DFT results

The (100) surface of La2Ni2In [P4/mbm] (11.3 Å film) was studied in r2SCAN, where its work function Φ equals 2.58 eV.
Within r2SCAN, the (001) surface of MoSi2-type Hf2Cu [I4/mmm] (16.8 Å film) is found to have a work function Φ of 3.79 eV.